Simulation summary

We ran r2SCAN+rVV10 on HfO$_2$:Zr in the polar orthorhombic phase at 75% cation substitution, the dopants filling adjacent (010) cation planes in turn (stress-free Zr$_{24}$Hf$_8$O$_{64}$ supercell, lowest-barrier unconstrained polarization reversal pathway found in 32 f.u.) and found that its volume per cation site (at the transition state) is 33.72 Å³ and its computed band gap (at the transition state) is 4.66 eV.
When iPrOH adsorbed on β-Si3N4(0001) with 6.0 F and 6.0 NH per nm² (coverage 0.67 per nm², intact) is calculated with r2SCAN+rVV10 (remark: not checked against measurements), the adsorption energy (negative if bound) is -0.63 eV.